Relaxed structures from a DFT study of Sn on Si's site at the Si core of the Frank partial of vacancy type in SiC (P63mc)

They can include metastable forms and reference structures, such as a clean host or a free molecule. Learned potentials proposed many of the starting structures, and made any amorphous part.

The defect in the dipole's cell (C360Si359Sn, charge +1, net moment 1 μB), relaxed in r2SCAN:
720
Lattice="15.9459 -19.0004 0.0069 16.0182 19.0004 0.1043 0 0 12.3107" pbc="T T T"
C 15.936 -9.072 0.032
Si 19.473 -8.438 0.048
C 14.196 -6.486 0.05
C 21.252 -8.998 0.051
C 19.48 -6.549 0.07
Si 15.982 -5.93 0.067
Si 21.234 -5.873 0.073
C 16.031 -4.059 0.102
C 21.25 -4.005 0.092
C 10.711 -3.705 0.066
Si 17.793 -3.441 0.107
Si 12.55 -3.335 0.102
C 17.873 -1.565 0.145
Si 21.345 -0.935 0.145
C 28.146 -0.366 0.12
C 8.99 2.863 0.119
C 19.492 3.424 0.149
Si 16.03 4.057 0.149
C 10.689 5.602 0.115
Si 7.117 5.744 0.066
C 16.011 5.929 0.121
C 21.275 5.857 0.104
Si 12.457 6.372 0.117
Si 17.768 6.574 0.113
C 7.126 7.652 0.064
C 12.468 8.25 0.096
C 17.769 8.464 0.09
Si 10.659 8.676 0.086
Si 15.991 9.076 0.09
C 10.663 10.559 0.065
C 12.693 -1.51 0.183
Si 10.982 -0.87 0.233
Si 16.131 -0.937 0.156
C 16.128 0.929 0.188
Si 14.389 1.55 0.204
Si 19.518 1.558 0.208
C 14.295 3.409 0.16
Si 10.734 3.743 0.153
Si 21.241 4.006 0.153
C 11.046 0.918 0.292
C 21.28 0.907 0.278
Si 9.225 1.024 0.397
Si 6.358 0.232 1.223
C 4.495 -0.356 1.346
C 8 -3.314 1.406
C 2.631 -2.902 1.446
Si 4.46 -2.304 1.418
Si 0.804 0.321 1.434
C 25.316 0.432 1.402
C 16.783 -16.754 1.472
C 18.617 -14.201 1.521
C 13.231 -14.035 1.503
Si 15.032 -13.486 1.515
Si 20.407 -13.519 1.548
C 15.04 -11.568 1.543
C 9.727 -11.084 1.523
Si 13.286 -10.818 1.538
C 7.945 -8.379 1.502
Si 11.515 -8.141 1.539
C 6.167 -5.67 1.476
Si 7.971 -5.219 1.462
Si 27.241 0.504 1.549
C 6.35 2.285 1.479
Si 2.667 2.878 1.47
C 20.401 -11.589 1.574
Si 18.608 -10.998 1.562
C 18.598 -9.097 1.581
C 13.265 -8.927 1.555
C 23.925 -8.75 1.6
Si 16.83 -8.457 1.577
Si 22.118 -8.31 1.595
C 16.844 -6.567 1.603
C 22.119 -6.44 1.609
C 11.52 -6.261 1.556
Si 18.609 -5.94 1.612
Si 13.34 -5.83 1.591
Si 23.868 -5.72 1.602
C 18.646 -4.065 1.639
C 13.399 -3.981 1.636
C 23.847 -3.898 1.601
Si 15.182 -3.418 1.647
Si 20.394 -3.41 1.64
Si 9.818 -3.009 1.608
Si 25.504 -2.99 1.594
C 29.128 -2.964 1.586
Si 24.231 -1.123 1.552
C 30.918 -0.313 1.557
C 27.368 2.518 1.572
Si 29.193 3.029 1.583
Si 8.039 3.306 1.631
Si 23.868 3.826 1.603
C 8.029 5.216 1.618
C 23.929 5.663 1.6
Si 25.749 6.027 1.615
Si 9.776 6.094 1.645
Si 20.411 6.516 1.644
C 9.797 7.978 1.628
Si 7.982 8.37 1.605
C 15.124 8.42 1.633
C 20.418 8.395 1.621
Si 23.992 8.735 1.612
Si 13.329 8.936 1.63
Si 18.654 9.08 1.624
C 13.321 10.836 1.608
C 18.643 10.977 1.606
Si 11.512 11.291 1.602
Si 22.203 11.422 1.602
Si 16.859 11.631 1.604
C 11.499 13.209 1.591
C 16.845 13.552 1.584
Si 13.228 14.069 1.59
Si 18.642 14.173 1.577
Si 14.986 16.743 1.564
C 15.279 -1.554 1.693
C 20.487 -1.544 1.68
Si 13.55 -0.916 1.72
Si 18.728 -0.942 1.689
C 18.704 0.926 1.741
Si 16.958 1.563 1.725
C 11.68 3.32 1.703
C 16.897 3.438 1.691
C 22.09 3.365 1.685
Si 13.409 3.988 1.694
Si 18.637 4.06 1.688
C 13.372 5.839 1.661
C 18.641 5.933 1.655
Si 15.124 6.535 1.656
C 9.952 -1.178 1.802
C 13.571 0.926 1.753
Si 11.83 1.506 1.806
Si 22.185 1.521 1.847
C 8.767 -0.068 2.045
C 7.284 -0.557 2.611
Si 7.183 -2.507 2.9
Si 3.573 0.305 2.92
Si 24.51 1.268 2.87
C 14.044 -16.693 3.012
Si 15.878 -16.097 3.017
C 15.912 -14.172 3.049
Si 12.381 -13.294 3.048
Si 8.848 -7.841 3.041
C 8.834 -5.944 3.019
Si 5.315 -4.944 3.007
C 5.348 -3.001 2.968
C 1.728 -0.326 2.96
C 3.587 2.237 3.001
Si 5.406 2.908 3.027
Si 17.713 -13.556 3.063
C 17.716 -11.637 3.093
C 12.381 -11.381 3.072
Si 15.942 -10.969 3.088
Si 21.264 -10.888 3.121
Si 10.637 -10.559 3.064
C 15.935 -9.073 3.108
C 21.252 -8.999 3.129
C 10.601 -8.671 3.072
Si 14.179 -8.364 3.101
Si 19.473 -8.437 3.126
Si 24.799 -8.047 3.141
C 14.196 -6.487 3.127
C 19.482 -6.548 3.147
C 24.802 -6.175 3.139
Si 15.982 -5.93 3.145
Si 10.662 -5.567 3.095
Si 26.525 -5.278 3.136
C 10.711 -3.705 3.144
Si 22.993 -3.324 3.138
C 26.498 -3.343 3.131
Si 28.172 -2.351 3.113
C 23.161 -1.421 3.116
C 28.084 -0.276 3.084
Si 29.981 0.353 3.09
C 24.694 3.091 3.106
Si 26.548 3.328 3.124
C 5.383 4.87 3.08
C 26.597 5.25 3.141
Si 7.117 5.744 3.144
Si 23.069 6.343 3.147
C 7.126 7.652 3.142
C 23.074 8.213 3.149
C 10.664 10.558 3.143
C 21.305 10.852 3.143
C 15.977 10.977 3.147
Si 14.178 11.542 3.144
Si 19.539 11.589 3.141
C 14.155 13.48 3.128
C 19.531 13.508 3.12
Si 15.935 14.18 3.121
C 15.913 16.11 3.103
Si 17.736 16.748 3.088
Si 21.236 -5.87 3.151
C 16.031 -4.059 3.18
C 21.254 -4 3.169
Si 17.793 -3.44 3.184
Si 12.55 -3.335 3.179
C 17.873 -1.565 3.222
Si 16.131 -0.937 3.233
Si 21.363 -0.916 3.221
C 8.99 2.863 3.196
C 14.295 3.409 3.237
C 19.492 3.423 3.227
Si 10.734 3.743 3.23
Si 21.243 3.997 3.222
Si 16.03 4.057 3.226
C 10.689 5.602 3.193
C 16.01 5.929 3.198
C 21.274 5.855 3.182
Si 12.457 6.371 3.195
Si 17.767 6.573 3.19
C 12.468 8.249 3.173
C 17.769 8.463 3.167
Si 10.66 8.676 3.164
Si 21.32 8.965 3.156
Si 15.991 9.075 3.167
C 12.693 -1.51 3.261
Si 10.982 -0.87 3.311
C 16.129 0.929 3.263
Si 14.39 1.55 3.28
Si 19.548 1.554 3.288
C 11.045 0.918 3.369
C 21.294 0.919 3.353
Si 9.225 1.024 3.475
Si 6.359 0.232 4.301
C 4.498 -0.356 4.424
C 25.269 0.455 4.45
Si 7.972 -5.219 4.54
C 8 -3.314 4.484
C 2.634 -2.903 4.524
Si 4.462 -2.304 4.496
Si 0.8 0.322 4.507
Si 2.667 2.878 4.548
C 16.784 -16.754 4.55
C 18.617 -14.201 4.598
C 13.231 -14.037 4.581
Si 15.032 -13.487 4.592
Si 20.406 -13.52 4.625
C 15.04 -11.569 4.621
C 9.729 -11.093 4.598
Si 18.607 -10.998 4.639
Si 13.286 -10.819 4.615
C 13.265 -8.928 4.632
C 7.946 -8.379 4.579
Si 11.515 -8.14 4.617
C 11.521 -6.26 4.634
C 6.167 -5.67 4.554
C 29.119 -2.946 4.65
Si 24.233 -1.112 4.628
C 30.905 -0.311 4.624
Si 27.201 0.528 4.574
C 6.35 2.285 4.557
C 27.366 2.521 4.65
Si 14.982 16.747 4.637
C 20.4 -11.59 4.651
C 18.598 -9.097 4.658
C 23.925 -8.751 4.678
Si 16.83 -8.457 4.654
Si 22.118 -8.31 4.673
C 16.845 -6.568 4.68
C 22.119 -6.44 4.686
Si 18.61 -5.939 4.689
Si 13.34 -5.829 4.668
Si 23.867 -5.718 4.678
C 18.647 -4.064 4.716
C 13.399 -3.981 4.714
C 23.846 -3.895 4.676
Si 15.182 -3.418 4.724
Si 20.396 -3.407 4.715
Si 9.819 -3.009 4.686
Si 25.501 -2.985 4.672
Si 29.191 3.028 4.659
Si 8.039 3.306 4.709
Si 23.873 3.807 4.665
C 8.029 5.216 4.695
C 23.93 5.652 4.67
C 13.372 5.839 4.738
C 18.639 5.933 4.731
Si 25.752 6.011 4.684
Si 9.776 6.093 4.723
Si 15.124 6.535 4.733
Si 20.409 6.517 4.717
C 9.797 7.977 4.705
Si 7.982 8.369 4.683
C 15.124 8.419 4.711
C 20.416 8.396 4.698
Si 23.994 8.735 4.688
Si 13.329 8.935 4.708
Si 18.654 9.08 4.701
C 13.321 10.833 4.686
C 18.643 10.977 4.684
Si 11.512 11.29 4.68
Si 22.203 11.422 4.68
Si 16.86 11.63 4.682
C 11.5 13.208 4.668
C 16.847 13.551 4.662
Si 13.225 14.074 4.661
Si 18.643 14.173 4.655
C 15.278 -1.554 4.77
C 20.492 -1.543 4.751
Si 13.55 -0.915 4.798
Si 18.731 -0.939 4.762
C 13.571 0.926 4.829
C 18.7 0.927 4.812
Si 16.959 1.563 4.799
C 11.68 3.32 4.781
C 16.895 3.438 4.767
C 22.089 3.363 4.762
Si 13.409 3.988 4.771
Si 18.636 4.059 4.761
C 9.952 -1.178 4.879
Si 11.83 1.506 4.883
Si 22.169 1.518 4.943
C 8.767 -0.068 5.123
C 7.285 -0.558 5.689
Si 24.477 1.275 5.926
C 5.349 -3.001 6.046
Si 7.183 -2.507 5.978
C 1.727 -0.327 6.033
Si 3.573 0.305 5.996
C 14.04 -16.694 6.088
Si 15.875 -16.098 6.095
C 15.912 -14.173 6.127
Si 17.713 -13.557 6.141
Si 12.381 -13.293 6.125
C 12.381 -11.381 6.15
Si 10.637 -10.558 6.138
C 10.601 -8.67 6.148
Si 8.848 -7.841 6.118
C 8.834 -5.944 6.096
Si 5.315 -4.944 6.085
C 28.063 -0.275 6.108
C 3.587 2.237 6.079
Si 5.406 2.908 6.105
C 17.716 -11.638 6.171
Si 15.942 -10.969 6.165
Si 21.264 -10.888 6.199
C 15.935 -9.074 6.186
C 21.252 -8.999 6.206
Si 14.179 -8.364 6.178
Si 19.473 -8.437 6.203
Si 24.8 -8.048 6.218
C 14.196 -6.486 6.204
C 19.481 -6.548 6.225
C 24.802 -6.176 6.215
Si 15.982 -5.93 6.222
Si 21.235 -5.871 6.228
Si 10.662 -5.567 6.172
Si 26.524 -5.278 6.213
C 21.252 -4.002 6.246
C 10.711 -3.705 6.221
Si 22.99 -3.324 6.213
C 26.495 -3.344 6.208
Si 28.166 -2.351 6.178
C 23.153 -1.423 6.191
Si 29.97 0.353 6.154
C 24.694 3.095 6.18
Si 26.543 3.328 6.197
C 5.383 4.87 6.157
C 26.598 5.251 6.218
Si 7.117 5.744 6.221
Si 23.069 6.344 6.216
C 7.126 7.652 6.22
C 23.074 8.214 6.223
C 17.769 8.464 6.245
Si 10.66 8.675 6.242
Si 21.319 8.965 6.232
Si 15.991 9.075 6.245
C 10.664 10.557 6.221
C 21.305 10.852 6.221
C 15.977 10.976 6.224
Si 14.178 11.542 6.219
Si 19.539 11.589 6.219
C 14.155 13.479 6.199
C 19.531 13.508 6.198
Si 15.935 14.18 6.196
C 15.912 16.11 6.175
Si 17.736 16.748 6.163
C 16.031 -4.059 6.257
Si 17.792 -3.44 6.26
Si 12.55 -3.335 6.257
C 17.871 -1.565 6.295
C 12.693 -1.51 6.339
Si 16.13 -0.936 6.309
Si 21.356 -0.918 6.296
C 16.127 0.929 6.339
C 8.99 2.863 6.274
C 14.294 3.409 6.315
C 19.488 3.424 6.303
Si 10.734 3.743 6.308
Si 21.238 4.004 6.289
Si 16.029 4.057 6.303
C 10.689 5.602 6.27
C 16.01 5.929 6.276
C 21.271 5.86 6.256
Si 12.457 6.371 6.273
Si 17.767 6.574 6.267
C 12.468 8.249 6.251
Si 10.982 -0.87 6.389
C 11.046 0.918 6.447
C 21.267 0.915 6.435
Si 14.389 1.55 6.357
Si 19.532 1.554 6.359
Si 9.225 1.024 6.552
Si 6.358 0.232 7.379
C 4.495 -0.357 7.502
C 25.253 0.454 7.531
C 16.781 -16.755 7.628
C 6.166 -5.67 7.632
Si 7.972 -5.219 7.617
C 8 -3.314 7.561
C 2.632 -2.902 7.601
Si 4.461 -2.305 7.574
Si 0.8 0.321 7.579
Si 27.195 0.511 7.611
C 6.35 2.285 7.635
Si 2.665 2.877 7.626
C 18.616 -14.201 7.676
C 13.229 -14.036 7.66
Si 15.031 -13.487 7.67
Si 20.406 -13.52 7.703
C 15.04 -11.569 7.699
C 20.4 -11.59 7.729
C 9.727 -11.083 7.672
Si 18.607 -10.998 7.717
Si 13.286 -10.817 7.692
C 18.598 -9.098 7.735
C 13.266 -8.926 7.71
Si 16.83 -8.457 7.731
C 7.945 -8.379 7.657
Si 22.118 -8.311 7.75
Si 11.515 -8.141 7.694
C 11.52 -6.261 7.712
Si 13.34 -5.83 7.746
C 23.845 -3.901 7.749
Si 25.498 -2.986 7.748
C 29.127 -2.966 7.71
Si 24.22 -1.118 7.703
C 30.909 -0.314 7.688
C 27.361 2.517 7.73
Si 29.185 3.026 7.735
Si 23.868 3.825 7.726
C 23.927 5.664 7.742
C 11.499 13.208 7.745
C 16.845 13.552 7.739
Si 13.227 14.068 7.731
Si 18.642 14.173 7.732
Si 14.983 16.742 7.708
C 23.925 -8.75 7.756
C 16.844 -6.568 7.757
C 22.118 -6.441 7.763
Si 18.609 -5.941 7.767
Si 23.867 -5.722 7.753
C 18.644 -4.066 7.793
C 13.399 -3.981 7.791
Si 15.182 -3.418 7.801
Si 20.392 -3.412 7.791
Si 9.819 -3.009 7.764
C 15.279 -1.553 7.847
C 20.48 -1.547 7.824
Si 18.723 -0.942 7.837
Si 8.039 3.306 7.787
C 16.893 3.439 7.846
C 22.081 3.378 7.83
Si 13.409 3.988 7.849
Si 18.634 4.061 7.835
C 8.029 5.216 7.773
C 13.372 5.839 7.816
C 18.639 5.934 7.809
Si 25.749 6.026 7.753
Si 9.776 6.093 7.801
Si 15.124 6.535 7.811
Si 20.41 6.519 7.793
C 9.797 7.978 7.783
Si 7.982 8.37 7.761
C 15.124 8.42 7.788
C 20.417 8.397 7.776
Si 23.992 8.735 7.764
Si 13.329 8.936 7.786
Si 18.654 9.081 7.779
C 13.321 10.836 7.763
C 18.643 10.977 7.761
Si 11.512 11.291 7.757
Si 22.202 11.422 7.757
Si 16.859 11.63 7.759
Si 13.55 -0.915 7.875
C 13.571 0.926 7.907
C 18.691 0.926 7.889
Si 16.951 1.563 7.877
C 11.68 3.32 7.859
C 9.952 -1.178 7.957
Si 11.83 1.506 7.96
Si 22.146 1.535 7.99
C 8.767 -0.068 8.2
C 7.285 -0.558 8.766
Si 24.398 1.317 8.941
C 5.348 -3.001 9.123
Si 7.183 -2.507 9.056
C 28.122 -0.372 9.065
C 1.721 -0.327 9.112
Si 3.57 0.305 9.074
C 14.028 -16.698 9.168
Si 15.872 -16.1 9.173
C 15.911 -14.173 9.205
Si 17.713 -13.557 9.218
Si 12.382 -13.283 9.2
C 17.716 -11.638 9.248
C 12.383 -11.374 9.227
Si 15.943 -10.966 9.242
Si 10.636 -10.559 9.216
C 10.6 -8.671 9.227
Si 8.847 -7.841 9.196
C 8.834 -5.944 9.174
Si 5.315 -4.944 9.163
Si 28.181 -2.374 9.232
Si 29.983 0.339 9.217
C 3.586 2.237 9.156
Si 5.405 2.907 9.182
C 24.686 3.114 9.241
C 5.382 4.87 9.235
Si 17.732 16.748 9.242
Si 21.264 -10.888 9.277
C 15.935 -9.072 9.263
C 21.252 -8.998 9.284
Si 14.179 -8.363 9.256
Si 19.472 -8.439 9.281
Si 24.799 -8.046 9.297
C 19.479 -6.55 9.303
C 14.196 -6.486 9.282
C 24.801 -6.172 9.294
Si 15.981 -5.93 9.299
Si 21.233 -5.875 9.305
Si 10.662 -5.567 9.25
Si 26.523 -5.277 9.291
C 16.03 -4.059 9.335
C 21.247 -4.008 9.323
C 10.711 -3.705 9.299
Si 17.792 -3.441 9.339
Si 12.55 -3.335 9.335
Si 22.982 -3.338 9.282
C 26.496 -3.341 9.283
C 23.123 -1.452 9.253
Si 26.53 3.377 9.254
C 26.592 5.28 9.284
C 10.689 5.602 9.348
Si 7.117 5.744 9.299
C 21.273 5.861 9.337
Si 23.072 6.341 9.295
Si 17.767 6.574 9.345
C 7.126 7.652 9.297
C 12.468 8.25 9.329
C 23.076 8.211 9.303
C 17.769 8.464 9.323
Si 10.659 8.676 9.319
Si 21.32 8.964 9.311
Si 15.991 9.076 9.323
C 10.663 10.559 9.298
C 21.305 10.851 9.299
C 15.976 10.978 9.302
Si 14.177 11.545 9.298
Si 19.539 11.589 9.297
C 14.151 13.485 9.279
C 19.531 13.508 9.276
Si 15.933 14.182 9.275
C 15.908 16.111 9.254
C 17.871 -1.565 9.375
C 12.694 -1.51 9.416
Si 16.13 -0.936 9.388
Si 21.34 -0.935 9.366
C 16.126 0.93 9.419
Si 14.388 1.55 9.436
Si 19.511 1.558 9.432
C 8.99 2.863 9.352
C 14.294 3.409 9.393
C 19.488 3.425 9.381
Si 10.734 3.743 9.386
Si 21.235 4.011 9.355
Si 16.029 4.058 9.381
C 16.01 5.929 9.354
Si 12.457 6.372 9.351
Si 10.982 -0.87 9.466
C 11.046 0.918 9.525
C 21.263 0.909 9.496
Si 9.225 1.024 9.63
Si 6.357 0.232 10.456
C 8 -3.314 10.639
C 4.495 -0.357 10.579
C 24.873 0.542 10.619
C 16.781 -16.755 10.705
C 13.24 -14.015 10.737
Si 15.037 -13.477 10.748
C 7.945 -8.379 10.735
C 6.166 -5.67 10.709
Si 7.971 -5.219 10.695
C 2.631 -2.902 10.678
Si 4.46 -2.305 10.651
Si 0.795 0.322 10.66
Sn 27.117 0.515 10.737
C 6.35 2.285 10.712
Si 2.665 2.877 10.703
C 18.616 -14.201 10.753
Si 20.406 -13.52 10.781
C 15.044 -11.562 10.776
C 20.4 -11.59 10.807
C 9.726 -11.089 10.753
Si 18.607 -10.998 10.795
Si 13.287 -10.815 10.77
C 18.597 -9.098 10.813
C 13.266 -8.926 10.788
C 23.925 -8.75 10.834
Si 16.829 -8.457 10.809
Si 22.119 -8.309 10.828
Si 11.515 -8.141 10.772
C 16.843 -6.568 10.835
C 22.12 -6.437 10.842
C 11.52 -6.261 10.789
Si 18.608 -5.941 10.845
Si 13.34 -5.83 10.824
Si 23.869 -5.712 10.834
C 23.848 -3.883 10.831
Si 9.819 -3.009 10.841
Si 25.507 -2.963 10.826
C 29.115 -2.944 10.802
Si 24.132 -1.138 10.784
C 30.894 -0.314 10.775
C 27.347 2.697 10.809
Si 29.194 3.059 10.815
Si 23.876 3.802 10.808
C 23.925 5.646 10.828
Si 25.747 6.02 10.837
Si 7.981 8.37 10.838
Si 23.992 8.735 10.843
C 13.32 10.836 10.841
C 18.643 10.977 10.839
Si 11.512 11.292 10.835
Si 22.202 11.422 10.835
Si 16.859 11.631 10.837
C 11.498 13.209 10.823
C 16.844 13.553 10.817
Si 13.223 14.076 10.815
Si 18.641 14.173 10.81
Si 14.978 16.744 10.79
C 18.645 -4.066 10.872
C 13.399 -3.981 10.869
Si 15.182 -3.418 10.879
Si 20.393 -3.414 10.87
C 15.279 -1.553 10.926
C 20.485 -1.548 10.907
Si 18.724 -0.942 10.919
Si 8.039 3.306 10.865
C 11.68 3.32 10.937
C 16.896 3.439 10.924
C 22.082 3.367 10.909
Si 13.409 3.989 10.927
Si 18.635 4.062 10.917
C 8.029 5.216 10.851
C 13.372 5.839 10.894
C 18.64 5.934 10.888
Si 9.776 6.094 10.879
Si 15.124 6.535 10.889
Si 20.411 6.518 10.874
C 9.797 7.978 10.861
C 15.124 8.42 10.866
C 20.417 8.396 10.854
Si 13.329 8.937 10.863
Si 18.654 9.081 10.857
C 9.952 -1.178 11.035
Si 13.55 -0.915 10.954
C 13.571 0.926 10.986
C 18.694 0.927 10.97
Si 11.829 1.506 11.039
Si 16.951 1.563 10.957
Si 21.999 1.562 11.054
C 8.767 -0.068 11.278
C 7.284 -0.558 11.844
Si 7.182 -2.507 12.133
C 14.033 -16.697 12.242
Si 15.875 -16.099 12.249
Si 5.314 -4.944 12.241
C 5.348 -3.001 12.201
C 1.722 -0.326 12.19
Si 3.57 0.305 12.151
C 3.586 2.237 12.233
C 15.912 -14.173 12.282
Si 17.714 -13.557 12.297
Si 12.383 -13.285 12.283
C 17.716 -11.637 12.327
C 12.381 -11.376 12.305
Si 15.944 -10.966 12.321
Si 10.635 -10.559 12.296
C 10.6 -8.671 12.304
Si 14.179 -8.363 12.334
Si 8.847 -7.841 12.274
C 8.834 -5.944 12.252
Si 10.662 -5.567 12.328
Si 29.994 0.339 12.335
Si 24.503 1.306 12.253
Si 5.405 2.908 12.26
C 5.382 4.87 12.312
C 15.908 16.112 12.333
Si 17.733 16.748 12.319
Si 21.264 -10.888 12.354
Si 24.799 -8.046 12.373
C 24.802 -6.172 12.371
Si 26.525 -5.277 12.368
Si 22.986 -3.334 12.378
C 26.5 -3.34 12.364
Si 28.187 -2.372 12.366
C 23.132 -1.436 12.365
C 24.678 3.113 12.355
Si 26.545 3.376 12.373
C 26.588 5.277 12.387
Si 23.072 6.341 12.378
C 23.076 8.211 12.381
Si 21.32 8.964 12.389
C 21.305 10.851 12.377
C 15.976 10.978 12.38
Si 14.177 11.545 12.376
Si 19.539 11.589 12.374
C 14.151 13.486 12.358
C 19.53 13.508 12.353
Si 15.933 14.182 12.353
